Calculated properties

## reaction RhCp(CO)2* → Rh(cyclo[CCHCHCHCH])(CO)2* + H* on Rh(111) precovered with 7.6 CO per nm², 1.57 nm² cell
optB88-vdW//rev-vdW-DF2 results
remark: the same calculation in rev-vdW-DF2 missed its lab check on clean surfaces' barriers
forward activation barrier from the adsorbed reactant: 1.32 eV
transition-state energy relative to the gas-phase reactant: -1.59 eV
change in transition-state energy from the clean surface, with both energies relative to the gas: 0.84 eV

## Si3H8* → SiH3SiH2SiH2* + H* on a CoSi(100) slab (Co/Si-terminated) with a preadsorbed EtCp coverage of 1.9 nm⁻², 1.56 nm² cell
rev-vdW-DF2 results
remark: not checked against measurements; it may split as it lands
ΔE_rxn (species adsorbed separately): -0.59 eV

## amorphous Ga-Zn oxide (Ga:Zn = 1:5), O atom (bonded to 2 Ga and 1 Zn; 3.19 Å from the defect) at an O vacancy (charge +2; the missing O was bonded to 2 Ga and 1 Zn; nearest metals Ga at 2.1 Å, Zn at 2.6 Å, Zn at 3.0 Å, Ga at 3.3 Å and Zn at 3.4 Å)
r2SCAN results
remark: not checked against measurements; a learned potential made the glass; without the cell's charged background, about 0.2 eV higher per unit of positive charge; with the core hole its sign may differ
initial-state chemical shift of the O 1s binding energy from its mean in the defect-free film: 0.26 eV
initial-state oxygen 1s core-electron binding energy minus that of the same atom without the defect: 0.13 eV

## Al4Sb3As in P-43m, Bi on As's site, an ordered alloy
r2SCAN+rVV10 results
Q_Bader(Bi), q = 0: -1.64 e

## antipolar o-HfO2 (Pbca) with 6.25% In cation substitution compensated by 1.56% vacancies on the O sublattice, clamped to the polar phase's (111) plane at 0% biaxial strain, in its own lowest orientation, one quasi-random Hf30In2O63 cell
HSE06 on r2SCAN+rVV10 geometries results
remark: not checked against measurements
energy relative to the polar orthorhombic Pca2_1 film: -7.9 meV per formula unit

## bare Ir(111), N atom (bonded to 2 C and W, and to Ir of the surface; one of 2 alike) of intact adsorbed W(NtBu)2(NMe2)2, coverage 0.63 per nm²
RPBE ΔSCF on r2SCAN+rVV10 geometries results
remark: its lab check passed, but had no case like this
N 1s binding energy (referenced to the Fermi level, calibrated to one measured line): 398.38 eV

## amorphous 1:4:1 indium-gallium-zinc oxide, O atom (bonded to 1 In, 1 Ga and 1 Zn; 2.67 Å from the defect) at interstitial H (charge +1; as a hydroxyl; nearest metals Ga at 2.4 Å, Ga at 2.4 Å, Zn at 2.4 Å, Ga at 2.8 Å and Zn at 3.1 Å)
r2SCAN results
remark: such values missed their lab check; a learned potential made the glass
¹⁷O C_Q: 5.08 MHz
quadrupolar asymmetry parameter ηQ: 0.17

## RuSi in Pm-3m, Nb migration by the vacancy mechanism, on Si's site, paired with a vacancy of Si
r2SCAN results
remark: this method missed its lab check; may not be converged with the cell's size
diffusion activation energy at constant vacancy concentration: 3.91 eV

## monoclinic ZrO2 in P21/c, F on O's site next to interstitial F, charge +1, spin 1/2, on the O site with 3 Zr at a mean 2.09 Å, about C1 symmetry, nucleus: Zr with 7 O at 2.06 to 2.27 Å, 2.16 Å from the atom with the most spin
r2SCAN on HSE06 geometries results
⁹¹Zr quadrupole coupling constant CQ: 16.9 MHz
Voronoi spin population of the atom: -0.016 electrons

## tetragonal IrO2 in P42/mnm, #136, vacancy-mediated migration of Sb, on Ir's site, paired with a vacancy of Ir
optB86b-vdW on r2SCAN geometries results
remark: not checked against measurements; a structure wasn't relaxed in its final electronic state; activation energies built on it missed their lab check
migration barrier in all three dimensions: 4.75 eV
highest transition-state energy among the impurity hops, referenced to the ground-state impurity–vacancy complex: 3.23 eV

## NH2NH* dissociation into NH2* and NH* on Pt(111)
optB88-vdW//rev-vdW-DF2 results
remark: not checked against measurements
ΔE_rxn (species adsorbed separately): -0.76 eV

## fluorinated α-Al2O3(0001) with 15.3×10¹⁴ bridging F/cm², after adsorbing 5.8×10¹⁴ HF/cm², removal of one surface atom as AlF3(g), 1.37 nm² cell
RPBE//r2SCAN+rVV10 results
remark: not checked against measurements; a rebuilt layer, which a real surface needn't reach; an upper bound
lowest removal energy found among the sites, with any ligands supplied by the surface: 2.58 eV

## Al2O3/Si(001), interstitial H (charge +1; 1.5 Å into the amorphous Al2O3 from the interface; nearest its centre are H at 0.0 Å, O at 1.0 Å and O at 1.8 Å) in a stack
PBEsol on HSE06 geometries results
remark: atoms' shifts narrowly missed their lab check; one small model of the interface
defect-induced initial-state Si 2p core-level shift for one atom 3.6 Å from the defect center: 0.31 eV
defect-induced initial-state O 1s core-level shift for one atom 3.6 Å from the defect center: 0.48 eV
defect-induced initial-state O 1s core-level shift for one atom 3.7 Å from the defect center: 0.31 eV

## NiSi2, open ledge with line direction [11-2] on the (111)-oriented surface, fluorite structure, unreconstructed, one layer high
RPBE on rescaled PBEsol geometries results
remark: the same calculation in r2SCAN+rVV10 missed its lab check
isolated-step energy per unit length (extrapolated from terrace widths of 3.8 to 13.3 Å): 135.6 meV/Å

## cubic GaSb in F-43m, #216, S_Sb at the Sb core of the 30° Shockley partial dislocation, Burgers vector 1/6⟨112⟩, line along ⟨110⟩, glide plane (111), core structure: glide set, with its core atoms paired along the line, one defect per 17.3 Å of line
HSE06 on r2SCAN geometries results
remark: the same calculation in r2SCAN missed its lab check in Si; includes the potential of a charged line, which depends on the cell; an electronic state is unsure
dislocation binding energy for a Fermi level 0.1 eV above the valence band maximum, positive if attractive: 0.26 eV
dislocation binding energy for a Fermi level 0.65 eV above the valence band maximum, positive if attractive: 1.28 eV

## OH-terminated α-cristobalite SiO2(101) with 4.9 single Si-OH groups per nm², band of the Si-O stretch of O bonded to Hf and Si (mixed with the Hf-O stretch of O bonded to Hf and Si; one mode per cell) at the reacting site before the step O-HfCl3* + MeOH → O-HfCl2(OMe)* + HCl (earlier: HfCl4 binds at O-H and loses Cl as HCl), 1.6 nm² cell
PBEsol results
mean bond length ⟨r⟩ of the stretching bonds: 1.629 angstrom

## gaseous TiCp2Cl2, name: dichlorobis(cyclopentadienyl)titanium
G0W0@ωB97X-D3(BJ)//ωB97X-D3(BJ) results
remark: not checked against measurements
ionization energy of occupied level 1, counted from the highest, degenerate levels grouped: 8.5 eV
ionization energy of occupied level 2, counted from the highest, degenerate levels grouped: 8.9 eV
ionization energy of occupied level 3, counted from the highest, degenerate levels grouped: 9.2 eV
ionization energy of occupied level 4, counted from the highest, degenerate levels grouped: 10.0 eV
ionization energy of occupied level 5, counted from the highest, degenerate levels grouped: 10.3 eV
ionization energy of occupied level 6, counted from the highest, degenerate levels grouped: 10.8 eV

## cubic GaN in F-43m, #216, in shear on (111) along [1-10], other stresses relaxed
RPBE results
τ_true at shear strain γ = 1.4%: 1.04 GPa
τ_true at shear strain γ = 3.5%: 2.57 GPa
τ_true at shear strain γ = 7%: 5.03 GPa
τ_true at shear strain γ = 10.5%: 7.28 GPa
τ_true at shear strain γ = 14%: 9.27 GPa
τ_true at shear strain γ = 17.5%: 11.0 GPa

## monoclinic HfO2(001) after fluorination, with 7.6 F atoms/nm² in bridge sites, Zn atom (bonded to 2 C, and to O of the surface) of intact adsorbed ZnEt2, coverage 0.95 per nm²
PBEsol ΔSCF on r2SCAN+rVV10 geometries results
remark: not checked against measurements; one of several forms of this termination; the surface is metastable, as it has a lower form
ΔEB(Zn 2p3/2) relative to Zn bonded to 2 C in gas-phase DEZ: -1.15 eV

## heavily cerium-doped ZnO (P63mc, 2.78% of the zinc replaced, 1.2×10²¹ dopant atoms/cm³), periodic array of neutral dopants, at the undoped r2SCAN lattice, site symmetry m, no spin-orbit coupling
r2SCAN results
remark: not checked against measurements; another form is close in energy, and other methods may prefer it
mean energy of the third-lowest majority-spin Ce f level in the conduction band (above the valence band edge): 4.43 eV
bottom of the third-lowest majority-spin Ce f level in the conduction band (above the valence band edge): 4.32 eV
top of the third-lowest majority-spin Ce f level in the conduction band (above the valence band edge): 4.45 eV
filling of the third-lowest majority-spin Ce f level in the conduction band: 0.0 %
share on Ce of the third-lowest majority-spin Ce f level in the conduction band: 85 %

## rock salt Al0.67Sc0.33N with Si on 8.33% of the cation sites and C on 8.33% of the anion sites, stress-free, one quasi-random Al28Sc16Si4C4N44 cell
LDA results
remark: the same calculation in r2SCAN+rVV10 missed its lab check
energy relative to the wurtzite phase: 97.4 meV per formula unit

## amorphous In-Ga-Zn oxide (In:Ga:Zn = 2:1:3), In atom (neighbours O at 2.13, 2.16, 2.18, 2.23 and 2.26 Å; H at 1.96 Å; nearest metal Zn at 3.08 Å; 1.96 Å from the defect) at an O vacancy holding two H (charge 0; as two H on metals; the missing O was bonded to 3 In and 1 Zn; nearest metals In at 2.0 Å, In at 2.1 Å, Zn at 2.5 Å, In at 2.6 Å and Zn at 3.2 Å)
r2SCAN results
remark: such values missed their lab check, which had only other elements; a learned potential made the glass
C_Q(¹¹⁵In): 115 MHz
quadrupolar asymmetry parameter ηQ: 0.79

## dication [Zr(H3SiO4)2(H2O)6]²⁺ in water, dodecahedral, singlet, ligand bound by 2 O, protonated at O ×6; ligand, in any protonation state: silicate
B3LYP-D4/C-PCM with 12 explicit outer waters results
avg. d(Zr–O_ligand): 2.036 angstrom
mean Zr–O(water) bond distance: 2.314 angstrom
number of hydrogen bonds donated to outer-sphere water molecules: 15
nHB accepted from outer-shell waters: 3

## amorphous In-Zn oxide (In:Zn = 5:1), O atom (bonded to 1 In and 3 Zn; 3.86 Å from the defect) at interstitial H (charge -1; as a hydroxyl; nearest metals Zn at 2.5 Å, Zn at 2.7 Å, In at 2.8 Å, In at 2.8 Å and In at 2.9 Å)
r2SCAN results
remark: not checked against measurements; a learned potential made the glass; it may ionize in a larger cell; metals trap two of the electrons, and in HSE06 such forms are almost never as stable as charge +1; without the cell's charged background, about 0.2 eV higher per unit of positive charge; with the core hole its sign may differ
initial-state chemical shift of the O 1s binding energy from its mean in the defect-free film: -0.07 eV
initial-state oxygen 1s core-electron binding energy minus that of the same atom without the defect: 0.06 eV

## Pca2_1 Hf0.5Zr0.5O2(001) ferroelectric capacitor with Si-terminated CoSi2(001) electrodes under short-circuit boundary conditions, 8 cation planes thick, ordered alloy, fluorite-type CoSi2 strained to fit the film, abrupt single-domain model, polarization counted from cubic fluorite, with 1/2 H added for each outermost cation at its top interface, polarized toward the top interface
RPBE on r2SCAN+rVV10 geometries results
remark: not checked against measurements; the electrode is strained by up to 5.1%; includes any change in the interface's reconstruction
energy change from the stoichiometric interface, relative to H2 at 0 K, uncorrected: 0.57 eV per H added

## am-Ga2O3, Ga atom (bonded to 4 O; to 5 O without the defect; 2.13 Å from the defect) at an O vacancy (charge 0; the missing O was bonded to 3 Ga; nearest metals Ga at 1.7 Å, Ga at 1.7 Å, Ga at 2.1 Å, Ga at 3.1 Å and Ga at 3.2 Å)
r2SCAN results
remark: such values missed their lab check; a learned potential made the glass
C_Q(⁷¹Ga): -19.3 MHz
quadrupolar asymmetry parameter ηQ: 0.87

## Si2N2O on Si(001), Si atom (bonded to 1 O at 1.60 Å, 2 N at 1.72 to 1.76 Å and 1 Si at 2.59 Å; 1.4 Å from the defect's centre; 1.6 Å into the amorphous Si2N2O from the interface) at an O vacancy (charge 0; 2.8 Å into the amorphous Si2N2O from the interface) in a stack
HSE06 results
remark: one small model of the interface
q_Si (IAO, ground state): 1.23 e

## monolayer SnSiSSe in the SnS structure (Si, S above, Sn, Se below), in a form with the polar displacement turned along the zigzag axis, on the polar form's lattice
r2SCAN results
remark: not checked against measurements; the gap closes away from the polar form, so it's sensitive to the k-mesh
energy relative to the polar phase: 1053.10 meV per 4-atom cell

## elementary step AlH(CH3)2* + * → Al(CH3)2* + H* on Ni2Al3(10-11) with Al termination
RPBE//rev-vdW-DF2 results
forward activation barrier from the adsorbed reactant: 0.67 eV
transition-state energy relative to the gas-phase reactant: -0.66 eV

## cubic Y2O3, N-for-O substitution next to H in an interstitial position, charge 0, C1 symmetry, local vibrational mode: the 3rd highest of 3, a bend or wag of H across its bond to N
HSE06 at r2SCAN's lattice results
mode frequency (harmonic): 729 cm^-1

## amorphous Si2N2O with 1.7 NH2, 3.4 OH and 3.4 NH per nm², after adsorbing 6.8 HCl per nm², 1.18 nm² cell
r2SCAN+rVV10 results
remark: a rebuilt layer, which a real surface needn't reach; one patch of a glass that a learned potential made; the starting surface has a lower form
broken back-bond count per simulation cell: 3

## an extra Au atom in amorphous InGaZnO4, charge +1, Fermi level at mid-gap, mean over cells' lowest sites
r2SCAN results
remark: not checked against measurements; a learned potential made the glass
heat of solution relative to bulk Au: 0.40 eV
insertion energy relative to an isolated Au atom: -3.02 eV